Simulation summary

Zr4N3 (I4/mmm), (101) surface, ending in Zr over ZrN
functional: r²SCAN
work function: 2.83 eV

hexagonal YbAgSi (10-10) surface (P-62m, No. 189), top layer Ag, then Si
functional: r²SCAN
work function: 4.23 eV

cubic Mg3W2Al18 (100) surface (Fd-3m, No. 227), top layer 4 Al, then Al
functional: r²SCAN
work function: 4.33 eV

tetragonal Ti2Mo2Ru (101) surface (I4/mmm, No. 139), top layer Ti, then Mo
functional: r²SCAN
work function: 3.40 eV

tetragonal GdFe4Al8 (101) surface (I4/mmm, No. 139), top layer Al, then Fe2Al2
functional: r²SCAN
work function: 4.28 eV

tetragonal Hf4NiP (100) surface (P4/mcc, No. 124), top layer P, then Hf
functional: r²SCAN
work function: 4.54 eV

tetragonal Er2RuIn (001) surface (P4/mmm, No. 123), top layer In, then Er
functional: r²SCAN
work function: 3.81 eV

monoclinic Pd5Se (001) surface (C2/m, No. 12), top layer Se, then Pd
functional: r²SCAN
work function: 4.88 eV

CrB-type CaSi (Cmcm), (010) surface, ending in Ca over Si
functional: r²SCAN
work function: 1.90 eV

BaRuZn2Ga (P4/mmm), (110) surface, ending in half a plane of Zn over BaRuGa
functional: r²SCAN
work function: 3.53 eV

trigonal SnV2O6 (0001) surface (P-31m, No. 162), top layer half a plane of Sn, then 3 O
functional: r²SCAN
work function: 5.03 eV

Sc2RuAu (P4/mmm), (101) surface, ending in Ru over Sc
functional: r²SCAN
work function: 3.72 eV

cubic LiRuIn2 (111) surface (Fm-3m, No. 225), top layer half a plane of Li, then In
functional: r²SCAN
work function: 3.51 eV

tetragonal GdCoC (100) surface (P42/mmc, No. 131), top layer half a plane of Gd2C, then Co2C
functional: r²SCAN
work function: 2.60 eV

tetragonal LuCr4Al8 (110) surface (I4/mmm, No. 139), top layer 2 Cr, then 2 Al
functional: r²SCAN
work function: 4.10 eV

TiAl3-type Pd3In (001) surface, top layer 2 Pd, then PdIn
functional: r²SCAN
work function: 4.86 eV